We ran r²SCAN on Cu3VTe3S (space group R3m) and found that its ratio of bulk modulus to shear modulus is 1.64, its longitudinal sound velocity vL is 3.49 km/s, its sound velocity vT (shear mode) is 2.02 km/s, its average sound velocity is 2.24 km/s, its Debye temperature θD is 231 K and its minimum lattice contribution to the thermal conductivity is 0.50 W/mK. When ScMg4Ag (space group P4/mmm) is calculated with r²SCAN (remark: metallic, and in good metals electrons carry most of the heat), the ratio of bulk modulus to shear modulus is 1.81, the longitudinal sound velocity vL is 5.14 km/s, the sound velocity vT (shear mode) is 2.90 km/s, the average sound velocity is 3.23 km/s, the Debye temperature θD is 347 K and the minimum lattice contribution to the thermal conductivity is 0.79 W/mK.